First-principles data

1. AlOs (space group No. 221), complex of one Al atom on an Os site and one Os vacancy: PBEsol (remark: the same calculation in r2SCAN missed its lab check on diffusion in compounds) effective formation energy (stoichiometric crystal at 300 °C) 2.47 eV
2. the Ni vacancy on Al/Ni-terminated D513 Ni2Al3(01-11), ideal cut, lowest-energy termination: r2SCAN (remark: not checked against measurements; this ideal face wouldn't be stable in equilibrium) effective formation energy (against the bulk, stoichiometric crystal at 300 °C) 0.12 eV
3. LaSi2 (lanthanum disilicide) (space group No. 141), point defect V(La): PBEsol (remark: the same calculation in r2SCAN missed its lab check on diffusion in compounds) effective formation energy (stoichiometric crystal at 300 °C) 0.91 eV
4. adatom of yttrium on the Y-terminated (010) facet of YSi in the CrB structure, unreconstructed surface, lowest-energy termination: RPBE (remark: not checked against measurements; uses lower magnetic states in which it wasn't relaxed; this ideal face wouldn't be stable in equilibrium) effective formation energy (against the bulk, stoichiometric crystal at 300 °C) 2.33 eV
5. the Al adatom on Al-terminated D022 Al3Nb(101), ideal cut, lowest-energy termination: RPBE (remark: not checked against measurements; this ideal face wouldn't be stable in equilibrium) effective formation energy (against the bulk, stoichiometric crystal at 300 °C) 0.32 eV
6. the Al vacancy on Al-terminated CsCl-type NiAl(111), ideal cut, lowest-energy termination: RPBE (remark: not checked against measurements; this ideal face wouldn't be stable in equilibrium) effective formation energy (against the bulk, stoichiometric crystal at 300 °C) 0.28 eV
7. vacancy on the Si sublattice at the Si/Ti-terminated (001) facet of TiSi2 (C49), non-reconstructed surface: PBEsol (remark: not checked against measurements; this ideal face wouldn't be stable in equilibrium) effective formation energy (against the bulk, stoichiometric crystal at 300 °C) 0.98 eV
8. adsorbed Ca atom on the Ca termination of C15 Al2Ca(111), surface reconstructed within the as-cleaved cell, lowest-energy structure found: PBEsol (remark: not checked against measurements; this form of the face wouldn't be stable in equilibrium) effective formation energy (against the bulk, stoichiometric crystal at 300 °C) 1.17 eV